First-principles data

* MoW3Se8 (No. 187), +2.4% biaxial strain parallel to (0001), zero out-of-plane strain: GFN1-xTB (tight binding) (remark: doubtful: it relaxed to a cell whose proportions differ from the given one's by over 8%) strain energy per atom 12.61 meV/atom, average in-plane stress (tensile positive) 4.220 GPa
* Cd6Se3Te2S (No. 157): HISS theoretical VBM–CBM gap 1.89 eV
* GeBi2Se4 (No. 160): HISS+SOC (remark: doubtful: the gap is so narrow that the bands may be crossed or inverted) theoretical VBM–CBM gap 0.04 eV
* Sn4CuNi (No. 123), [110]–[001] shear strain: +3.6%: rSCAN D(E) averaged from about 0.2 eV below to about 0.2 eV above E_F 0.353 states/eV per atom